Computed values

formula	system	theory	remark	bond length O-Si [Å]	bond length O-Si (to the adsorbate) [Å]
α-cristobalite SiO2(101) surface with 4.9 single silanol groups per nm²	surface O atom (bonded to Si, and to Si of the adsorbate; 0.1 Å above the adsorbate-free surface's top heavy atom) beside the adsorbed product of the step O-SiH2I* + H2O → O-SiH2(OH)* + HI (earlier: SiH2I2 binds at O-H and loses I as HI), 0.61 nm⁻² coverage	r²SCAN+rVV10	the product may have lower forms	1.60	1.62